At the DD-PBE0 on HSE06 geometries level, F on C's site next to a vacancy of Si in 4H-SiC (space group P63mc) (4H polytype, charge +2, spin 3/2, on the hexagonal site of Si and the quasi-cubic site of C, about Cs symmetry, nucleus: Si with 4 C at 1.85 to 1.90 Å, 1.85 Å from the atom with the most spin, mean of 2 alike, the higher in isotropic coupling's size of 2 such) (remark: a state with opposed spins is lower; not HSE06's ground state) shows a Voronoi spin population of the atom of 0.012 electrons. According to DD-PBE0 on HSE06 geometries, a Mn_Si center in Si (charge +1, spin 1, about Td symmetry, nucleus: Si with 4 Si at 2.35 to 2.36 Å, 3.88 Å from the atom with the most spin, mean of 12 alike) (remark: may be spin-contaminated) has a Voronoi spin population of the atom of -0.014 electrons.